Calculated properties

## Si(001)-(2×1):H surface (termination intact outside the sites involved), gain peak (mostly the symmetric B-H stretch of BH2 bonded to two Si) in the infrared difference spectrum (after less before, reacting groups only, field normal to the surface, 20 cm-1 line width) of the step B2H6(g) → BH3* + BH3(g) (at the two atoms of one dimer (bare Si and bare Si)), slab model with a cell area of 2.4 nm²
r²SCAN+rVV10 results
remark: not checked against measurements; this method's intensities are noisy on Si and Ge, and weak ones by twofold or more; the product may have lower forms
infrared intensity gained (per cell, as that of one line of the same height): 29 km/mol

## OH-terminated α-cristobalite SiO2(101) with 4.9 single Si-OH groups per nm², gain peak (mostly the O-H stretch of weakly hydrogen-bonded OH bonded to Si; the highest in wavenumber of 4 such) in the infrared difference spectrum (after less before, reacting groups only, field normal to the surface, 20 cm-1 line width) of the step O-H* + MoOCl4 → O-MoOCl3* + HCl, slab model with a cell area of 1.6 nm²
r²SCAN+rVV10 results
remark: not checked against measurements; the product may have lower forms
infrared intensity gained (per cell, as that of one line of the same height): 82 km/mol